According to r2SCAN, the substitutional Cu-Cu pair on Ru sites in Ru (ruthenium) (P6_3/mmc) (96-site supercell, 2.69 Å apart, on lattice sites 2.71 Å apart, sharing 4 host neighbours) (remark: this method missed its lab check on indium's pairs in Cu and Ag) has an Eb (positive if bound) of 0.199 eV.
According to PBEsol on rescaled r2SCAN geometries, the Cl-O pair (both atoms off-center substitutionals on Ir sites) in Ir (iridium) (Fm-3m) (108-site supercell, 4.36 Å apart, on lattice sites 4.72 Å apart, sharing no host neighbours, Cl beside 3 Ir, O beside 3 Ir) (remark: the same calculation in r2SCAN missed its lab check on indium's pairs in Cu and Ag; may include binding to the vacancies beside the guests; the interaction reaches far, so further shells and periodic images may matter) has an Eb (positive if bound) of 0.119 eV.